DFT results

We ran LAK on BaPdAs (#187) and found that its E_form is -1.01 eV per atom.